Calculated properties

Calculations on BaSrCuGaO3Se (P4/nmm) with HSE06+D3 yield a computed electronic band gap of 1.7 eV. With r2SCAN meta-GGA, we obtain for α-Fe6Ga5 a formation energy of -0.1 eV per atom. With r2SCAN meta-GGA, we obtain for Tb2C2Te (C2/c) an average volume per atom of 20 A^3/atom. With r2SCAN meta-GGA, we obtain for Ti6C5Sb (R3m) a bulk modulus of 206 GPa. With r2SCAN meta-GGA, we obtain for the (001) Ti3Ta22Hg5 surface (P4) a surface energy of 0.9 J/m². With r2SCAN meta-GGA, we obtain for Zr8V7Ge8 (P-4m2) an average volume per atom of 18 A^3/atom. Calculations on Li2GdScNb20O32 (P1) with r2SCAN meta-GGA yield a density of 5.90 g/cm³, an E_compound − E_competing phases of 107 meV/atom and a cohesive energy Ec of 6.68 eV per atom. With r2SCAN+rVV10, we obtain for Na3C26(BH4)2 (P1) a density of 1.84 g/cm³, an E_compound − E_competing phases of 7 meV/atom, a cohesive energy Ec of 6.15 eV per atom and a density of states at the Fermi level of 0.07 per eV per atom. Calculations on Pt14PTe13 (R3) with r2SCAN meta-GGA yield a net magnetic moment μ of 0.0 Bohr magnetons per atom. Calculations on CaBiSbO6 (P312) with r2SCAN+rVV10 yield a formation energy of -1.8 eV per atom. With HSE06 hybrid DFT, we obtain for cubic double perovskite strontium aluminum niobate a computed minimum direct band gap of 4.52 eV and a computed band gap with SOC of 4.48 eV. Calculations on ZnSc2Se4 (Pnma) with r2SCAN+rVV10 yield an elastic shear modulus of 33 GPa and an E of 84 GPa. With DFT-LDA, we obtain for the (0001) Ti4Ta2Sn3C4 surface (P-6m2) a WF of 5.1 eV. Calculations on Rb2GaAlF6 (Fm-3m) with HSE06 hybrid DFT yield a computed minimum direct band gap of 6.07 eV and a computed band gap with SOC of 5.89 eV. With r2SCAN+rVV10, we obtain for RaZn3O4 (P3_121) a formation energy of -1.9 eV per atom. With r2SCAN meta-GGA, we obtain for a (213) slab of Cd2Nb2O7 (cadmium pyroniobate) (I4_1md) (remark: may be polar) a surface energy of 1.2 J/m².